crystal & symmetry & functional & volume [Å³/atom] \\
\hline
Zn2AlF7 & I4/mmm & r2SCAN & 21.0 \\